Calculated properties

When the reaction [C4H9S]* + MoCl5 → Cl* + [C4H9S]MoCl4 at a full inhibitor layer of butanethiol (bound by BuSH + OH* → C4H9S* + H2O; 2.7 per nm²), less one molecule per cell, on amorphous TiO₂ with 4.1 OH/nm² (supercell area 1.46 nm², p_gas = 10 Pa) is calculated with transition-state theory on HSE06-D3(BJ)//r2SCAN+rVV10 (remark: not checked against measurements; from a constrained structure, not a true saddle; in the adsorbed product the ligand only bridges to the surface; one patch of a glass that a learned potential made; the products lie above the transition state; the separated products may be too high; with estimated vibrations), the log10 of the net rate per site in s⁻¹, ignoring competing reactions (250 °C) is 4.1, the log10 of the net rate per site in s⁻¹, ignoring competing reactions (400 °C) is 4.1 and the log10 of the net rate per site in s⁻¹, ignoring competing reactions (550 °C) is 4.0.

We ran transition-state theory on r2SCAN+rVV10 on the reaction HfCp(NMe2)3 → Hf(C5H5)(NMe2)2* + NMe2* (HfCp(NMe2)3 = (cyclopentadienyl)tris(dimethylamido)hafnium) at a full inhibitor layer of 1,3-dimethylimidazol-2-ylidene (bound by IMe → C5H7N2* + ½ H2; 3.8 per nm²), less one molecule per cell, on clean Ru(0001) surface (supercell area 1.57 nm², p_gas = 10 Pa) (remark: not checked against measurements; a product has no bond to the surface, and might desorb; the product can fall back, so it assumes a further step that takes 1 s; with estimated vibrations) and found that its log10 of the net rate per site in s⁻¹, ignoring competing reactions (150 °C) is -27.2, its log10 of the net rate per site in s⁻¹, ignoring competing reactions (250 °C) is -25.8 and its log10 of the net rate per site in s⁻¹, ignoring competing reactions (350 °C) is -24.9.

When the reaction Si-H* + SiH3Cl → Si-SiH2Cl* + H2 on Si(100)-(2×1), with one H on each dimer atom (1.18 nm² cell, gas at 10 Pa) is calculated with transition-state theory on rev-vdW-DF2//r2SCAN+rVV10 (remark: this method missed its lab check on sticking probabilities; with estimated vibrations), the log10 of the net rate per site in s⁻¹, ignoring competing reactions (150 °C) is -19.0, the log10 of the net rate per site in s⁻¹, ignoring competing reactions (250 °C) is -15.0, the log10 of the net rate per site in s⁻¹, ignoring competing reactions (350 °C) is -12.3 and the log10 of the net rate per site in s⁻¹, ignoring competing reactions (450 °C) is -10.3.

When the reaction [I]* + HfCp(NMe2)3 → NMe2* + [I]Hf(C5H5)(NMe2)2 (HfCp(NMe2)3 = (cyclopentadienyl)tris(dimethylamido)hafnium) at a full inhibitor layer of iodoethane (bound by EtI → C2H5* + I*; 2.7 per nm²) on bare Cu(111) (1.48 nm² cell, gas at 10 Pa) is calculated with transition-state theory on r2SCAN+rVV10 (remark: not checked against measurements; from a constrained structure, not a true saddle; with estimated vibrations), the log10 of the net rate per site in s⁻¹, ignoring competing reactions (150 °C) is -15.6, the log10 of the net rate per site in s⁻¹, ignoring competing reactions (250 °C) is -13.1 and the log10 of the net rate per site in s⁻¹, ignoring competing reactions (350 °C) is -11.4.

When the reaction N-H* + Hf(OtBu)4 → N-Hf(OtBu)3* + tBuOH (Hf(OtBu)4 = tetrakis(tert-butoxo)hafnium) on β-Si₃N₄(0001) surface terminated with 6.0 OH nm⁻² and 6.0 NH nm⁻² (supercell area 1.50 nm², p_gas = 10 Pa) is calculated with transition-state theory on HSE06-D3(BJ)//r2SCAN+rVV10 (remark: r2SCAN+rVV10 missed its lab check on sticking probabilities; a higher saddle may lie on the way; the slab has a lower form; with estimated vibrations), the log10 of the net rate per site in s⁻¹, ignoring competing reactions (150 °C) is -14.3, the log10 of the net rate per site in s⁻¹, ignoring competing reactions (250 °C) is -12.9, the log10 of the net rate per site in s⁻¹, ignoring competing reactions (350 °C) is -11.9 and the log10 of the net rate per site in s⁻¹, ignoring competing reactions (450 °C) is -11.2.

When the reaction SiMe3(NMe2) → SiMe3* + NMe2* (SiMe3(NMe2) = (dimethylamino)trimethylsilane) on hydroxylated monoclinic ZrO₂ (1̄11) surface with a bridging OH density of 4.5 nm⁻² (supercell area 1.33 nm², p_gas = 10 Pa) is calculated with transition-state theory on rev-vdW-DF2//r2SCAN+rVV10 (remark: this method missed its lab check on sticking probabilities; includes a rearrangement of the surface; the product can fall back, so it assumes a further step that takes 1 s; the saddle may be that of another motion; with estimated vibrations), the log10 of the net rate per site in s⁻¹, ignoring competing reactions (150 °C) is -10.0, the log10 of the net rate per site in s⁻¹, ignoring competing reactions (250 °C) is -11.1, the log10 of the net rate per site in s⁻¹, ignoring competing reactions (350 °C) is -11.8 and the log10 of the net rate per site in s⁻¹, ignoring competing reactions (450 °C) is -12.4.

We ran transition-state theory on ωB97M-V//r2SCAN+rVV10 on the reaction [C6H4N3]* + Mo(CO)6 → [C6H4N3]Mo(CO)5* + CO at a full inhibitor layer of benzotriazole (bound by benzotriazole + OH* → C6H4N3* + H2O; 3.6 per nm²) on amorphous Al₂O₃ with 7.2 OH/nm² (supercell area 1.11 nm², p_gas = 10 Pa) (remark: not checked against measurements; one patch of a glass that a learned potential made; the slab has a lower form; with estimated vibrations) and found that its log10 of the net rate per site in s⁻¹, ignoring competing reactions (150 °C) is -13.1, its log10 of the net rate per site in s⁻¹, ignoring competing reactions (250 °C) is -10.6 and its log10 of the net rate per site in s⁻¹, ignoring competing reactions (350 °C) is -8.9.

We ran transition-state theory on HSE06-D3(BJ)//r2SCAN+rVV10 on the reaction Hf(NMe2)4 → Hf(NMe2)3* + NMe2* (Hf(NMe2)4 = tetrakis(dimethylamido)hafnium) at a full inhibitor layer of acetylacetone (enol) (bound by Hacac + OH* → C5H7O2* + H2O; 2.8 per nm²) on Cu₂O(100) with 5.6 bridging OH/nm² (model of native copper oxide) (supercell area 1.43 nm², p_gas = 10 Pa) (remark: not checked against measurements; a higher saddle may lie on the way; an unconfirmed saddle; in the adsorbed product the ligand only bridges to the surface; the product can fall back, so it assumes a further step that takes 1 s; with estimated vibrations) and found that its log10 of the net rate per site in s⁻¹, ignoring competing reactions (150 °C) is -48.2, its log10 of the net rate per site in s⁻¹, ignoring competing reactions (250 °C) is -42.6 and its log10 of the net rate per site in s⁻¹, ignoring competing reactions (350 °C) is -38.7.

We ran transition-state theory on optB88-vdW//r2SCAN+rVV10 on the reaction [C5H4N]* + Ru(PhEt)(Et-chd) → [C5H4N]Ru(PhEt)* + Et-chd (Ru(PhEt)(Et-chd) = (1-ethyl-1,4-cyclohexadiene)(ethylbenzene)ruthenium) at a full inhibitor layer of pyridine (bound by pyridine → C5H4N* + ½ H2; 4.5 per nm²) on bare TiN(100) (1.78 nm² cell, gas at 10 Pa) (remark: not checked against measurements; from a constrained structure, not a true saddle; its electronic state is in doubt; the final products' energy is unknown; with estimated vibrations) and found that its log10 of the net rate per site in s⁻¹, ignoring competing reactions (150 °C) is -65.5, its log10 of the net rate per site in s⁻¹, ignoring competing reactions (250 °C) is -53.2 and its log10 of the net rate per site in s⁻¹, ignoring competing reactions (350 °C) is -44.9.

We ran transition-state theory on ωB97M-V//r2SCAN+rVV10 on the reaction Si(nBu)(OH)3 → Si(nBu)(OH)2* + OH* (Si(nBu)(OH)3 = butyltrihydroxysilane) on amorphous HfO₂ with 6.7 OH/nm² (supercell area 1.19 nm², p_gas = 10 Pa) (remark: r2SCAN+rVV10 missed its lab check on sticking probabilities; one patch of a glass that a learned potential made; other bonds change too; the product can fall back, so it assumes a further step that takes 1 s; with estimated vibrations) and found that its log10 of the net rate per site in s⁻¹, ignoring competing reactions (150 °C) is -8.7, its log10 of the net rate per site in s⁻¹, ignoring competing reactions (250 °C) is -7.1, its log10 of the net rate per site in s⁻¹, ignoring competing reactions (350 °C) is -7.0 and its log10 of the net rate per site in s⁻¹, ignoring competing reactions (450 °C) is -8.3.

When the reaction O-H* + Ru(tmm)(CO)3 → O-Ru(CO)3(tmm·H)* (Ru(tmm)(CO)3 = tricarbonyl(trimethylenemethane)ruthenium) at a full inhibitor layer of 1,3-dimethylimidazol-2-ylidene (bound by IMe + H* → C5H9N2*; 0.7 per nm²) on amorphous SiO₂ with 4.1 OH/nm² (supercell area 1.45 nm², p_gas = 10 Pa) is calculated with transition-state theory on r2SCAN+rVV10 (remark: not checked against measurements; one patch of a glass that a learned potential made; the product can fall back, so it assumes a further step that takes 1 s; the slab has a lower form; with estimated vibrations), the log10 of the net rate per site in s⁻¹, ignoring competing reactions (150 °C) is -9.2, the log10 of the net rate per site in s⁻¹, ignoring competing reactions (250 °C) is -10.2 and the log10 of the net rate per site in s⁻¹, ignoring competing reactions (350 °C) is -10.8.

We ran transition-state theory on optB88-vdW//r2SCAN+rVV10 on the reaction HfCp(OMe)3 → C8H13HfO3* + H* (by C-H scission; HfCp(OMe)3 = (cyclopentadienyl)trimethoxohafnium) at a full inhibitor layer of (dimethylamino)trimethylsilane (bound by SiMe3(NMe2) → SiC5H14N* + ½ H2; 2.0 per nm²), less one molecule per cell, on clean W(110) surface (supercell area 1.48 nm², p_gas = 10 Pa) (remark: not checked against measurements; other bonds change too; with estimated vibrations) and found that its log10 of the net rate per site in s⁻¹, ignoring competing reactions (150 °C) is 0.6, its log10 of the net rate per site in s⁻¹, ignoring competing reactions (250 °C) is 2.9 and its log10 of the net rate per site in s⁻¹, ignoring competing reactions (350 °C) is 4.0.

When the reaction SiH3(NiPr2) → SiH3* + NiPr2* (SiH3(NiPr2) = (diisopropylamino)silane) at a full inhibitor layer of butanethiol (bound by BuSH → C4H9S* + ½ H2; 5.9 per nm²), less one molecule per cell, on clean Mo(110) surface (supercell area 1.54 nm², p_gas = 10 Pa) is calculated with transition-state theory on r2SCAN+rVV10 (remark: not checked against measurements; from a constrained structure, not a true saddle; the final products' energy is unknown; the inhibitors move aside, over an unknown barrier; with estimated vibrations), the log10 of the net rate per site in s⁻¹, ignoring competing reactions (150 °C) is -28.8, the log10 of the net rate per site in s⁻¹, ignoring competing reactions (250 °C) is -23.7 and the log10 of the net rate per site in s⁻¹, ignoring competing reactions (350 °C) is -20.1.

We ran transition-state theory on optB88-vdW//r2SCAN+rVV10 on the reaction Ru(tmm)(CO)3 → Ru(tmm)(CO)2* + CO (Ru(tmm)(CO)3 = tricarbonyl(trimethylenemethane)ruthenium) on amorphous InGaZnO4 with 6.9 OH per nm² (1.16 nm² cell, gas at 10 Pa) (remark: r2SCAN+rVV10 missed its lab check on sticking probabilities; one patch of a glass that a learned potential made; the slab has a lower form; with estimated vibrations) and found that its log10 of the net rate per site in s⁻¹, ignoring competing reactions (150 °C) is -8.0, its log10 of the net rate per site in s⁻¹, ignoring competing reactions (250 °C) is -6.6, its log10 of the net rate per site in s⁻¹, ignoring competing reactions (350 °C) is -5.6 and its log10 of the net rate per site in s⁻¹, ignoring competing reactions (450 °C) is -4.9.